First-principles data

Ca2C3 (space group Cmce)
functional: r²SCAN
magnetic moment: 0.00 μB per atom

La3Al (space group Pm-3n)
functional: r²SCAN
magnetic moment: 0.28 μB per atom

hexagonal Os<sub>2</sub>U (space group P6<sub>3</sub>/mmc)
functional: r²SCAN
magnetic moment: 0.57 μB per atom

tetragonal Mn<sub>4</sub>MgSe<sub>5</sub> (space group I-4)
functional: r2SCAN+rVV10
magnetic moment: 0.00 μB per atom

cubic BiLi<sub>2</sub>Na (space group Fm-3m)
functional: HSEsol
magnetic moment: 0.00 μB per atom

Al2DyGe2 (space group P-3m1)
functional: r²SCAN
remark: 4f moments left out
magnetic moment: 0.00 μB per atom

LiNbO3-type MgTiO3 (space group R3c)
functional: r2SCANh
magnetic moment: 0.00 μB per atom

monoclinic AuBiK<sub>2</sub>O<sub>4</sub> (space group C2/m)
functional: r²SCAN
magnetic moment: 0.00 μB per atom

Pb3CuSm5 (space group P63/mcm)
functional: r²SCAN
remark: 4f moments left out; the magnetic order is undecided
magnetic moment: 0.17 μB per atom

V4CP3 (space group P63/mmc)
functional: r²SCAN
magnetic moment: 0.00 μB per atom

rhombohedral sodium yttrium sulfide (space group R-3m)
functional: r2SCAN+rVV10
magnetic moment: 0.00 μB per atom

monoclinic sodium metaborate (space group P2<sub>1</sub>/c)
functional: HSE06
magnetic moment: 0.00 μB per atom